{"formula": "ordered K0.6Na0.4I(100) surface", "sg": "Immm", "case": "9.5-Å-thick slab", "xc": "DFT-LDA", "remark": "doubtful: it includes the strain energy of another functional's geometry", "surface energy [J/m2]": 0.28}
{"formula": "CoNb2Si2(010) surface", "sg": "C2/m", "case": "3.7-Å-thick slab", "xc": "r2SCAN meta-GGA", "surface energy [J/m2]": 2.68}
{"formula": "Ba2CaUO6", "sg": "P21/c", "case": "(010) surface, 6.1 Å film", "xc": "r2SCAN meta-GGA", "surface energy [J/m2]": 1.14}
{"formula": "Pb4S5Sn(010) surface", "sg": "C2/m", "case": "8.3-Å-thick slab", "xc": "SevenNet-l3i5 (machine-learned potential)", "surface energy [J/m2]": 0.19}
{"formula": "Co4Pt3", "sg": "I4/mmm", "case": "(001) surface, 12.5 Å film", "xc": "DFT (PBEsol)", "surface energy [J/m2]": 2.00}
{"formula": "HfN2Zn(11-20) surface", "sg": "P3m1", "case": "8.1-Å-thick slab", "xc": "r2SCAN+rVV10", "surface energy [J/m2]": 2.01}
{"formula": "Cd2Hg3S2Te3(11-20) surface", "sg": "R3m", "case": "6.6-Å-thick slab", "xc": "HSE06 hybrid DFT", "remark": "doubtful: it includes the strain energy of another functional's geometry", "surface energy [J/m2]": 0.17}
{"formula": "Zr4CuC2N", "sg": "R-3m", "case": "(11-20) surface, 4.9 Å film", "xc": "HSE06 hybrid DFT", "remark": "doubtful: it includes the strain energy of another functional's geometry", "surface energy [J/m2]": 2.56}
{"formula": "TaWCr2", "sg": "Fm-3m", "case": "(110) surface, 8.6 Å film", "xc": "HSE06 hybrid DFT", "remark": "doubtful: it includes the strain energy of another functional's geometry", "surface energy [J/m2]": 3.46}
{"formula": "Ti2Nb2CN3", "sg": "P4/mmm", "case": "(110) surface, 4.3 Å film", "xc": "MACE-MPA-0 (machine-learned potential)", "surface energy [J/m2]": 1.52}
{"formula": "Mn2TaTi3(110) surface", "sg": "P4/mmm", "case": "8.4-Å-thick slab", "xc": "MACE-MPA-0 (machine-learned potential)", "surface energy [J/m2]": 2.01}
{"formula": "Ni2Ta3(110) surface", "sg": "I4/mmm", "case": "6.7-Å-thick slab", "xc": "DFT-LDA", "remark": "doubtful: it includes the strain energy of another functional's geometry", "surface energy [J/m2]": 2.78}